{"formula": "BaSrMnZn2As2O2", "sg": "I4mm", "xc": "SevenNet-0 (machine-learned potential)", "average volume per atom [A^3/atom]": 19}
{"formula": "PdNiSn4", "sg": "P4/mmm", "case": "+1.5% uniaxial strain along [001]", "xc": "DFT (r2SCAN)", "a-axis lattice constant [Å]": 4.454, "lattice constant c [Å]": 6.522, "density [g/cm³]": 8.214, "average nearest-neighbor distance ⟨dNN⟩ [Å]": 2.736, "shortest Sn–neighbor distance in the first coordination shell [Å]": 2.723, "maximum distance from Sn to its first-shell neighbors [Å]": 3.387}
{"formula": "C18H10Cl2As2", "sg": "P21/c", "xc": "HSE06+D3", "density [g/cm³]": 1.814, "average nearest-neighbor distance ⟨dNN⟩ [Å]": 1.274, "a-axis lattice constant [Å]": 14.46, "lattice parameter b [Å]": 7.529, "lattice constant c [Å]": 7.532, "∠(a, c) of the conventional cell [degrees]": 93.69}
{"formula": "H2Ca2O3", "sg": "P-3m1", "case": "+0.8% uniaxial strain along [11-20]", "xc": "r²SCAN+rVV10", "remark": "doubtful", "hole eff. mass (directional harmonic avg.) [m₀]": 1.472}